Simulation summary

ωB97X-D3(BJ) gives the pre-reaction complex of the gas-phase protolysis W(OH)F₅ + H₂O → W(OH)₂F₄ + HF (2S+1 = 1) a r(W–F) of the scissile bond of 1.88 Å, a Mayer bond order for the tungsten–fluorine bond that undergoes cleavage in the reaction of 0.93, a r(H–O) of the scissile bond of 0.97 Å, a Mayer bond order for the hydrogen–oxygen bond that undergoes cleavage in the reaction of 0.97, a tungsten–oxygen distance for the bond that the reaction forms of 3.80 Å and a MBO(W–O) for the bond formed during the reaction of 0.03.
ωB97X-D3(BJ) predicts that the first-order saddle point on the gas-phase ligand-exchange pathway from WOF₄ + Al(C₂H₅)₃ to WO(C₂H₅)F₃ + Al(C₂H₅)₂F (2-step reaction in the singlet state, step 1) has a r(W–F) of the scissile bond of 1.93 Å, a Mayer bond order for the tungsten–fluorine bond that undergoes cleavage in the reaction of 0.70, a r(Al–C) of the scissile bond of 1.99 Å, a Mayer bond order for the aluminum–carbon bond that undergoes cleavage in the reaction of 0.95, a tungsten–carbon distance for the bond that the reaction forms of 3.35 Å and a MBO(W–C) for the bond formed during the reaction of 0.08.
ωB97X-V predicts that an intermediate species in the vapor-phase ligand exchange of WH(O)F₃ with BH₃ producing WH₂(O)F₂ and BH₂F (singlet state, after bond formation but before bond cleavage) has a r(W–F) of the scissile bond of 2.23 Å, a Mayer bond order for the tungsten–fluorine bond that undergoes cleavage in the reaction of 0.27, a r(B–H) of the scissile bond of 1.42 Å, a Mayer bond order for the boron–hydrogen bond that undergoes cleavage in the reaction of 0.41, a tungsten–hydrogen distance for the bond that the reaction forms of 1.83 Å and a MBO(W–H) for the bond formed during the reaction of 0.54.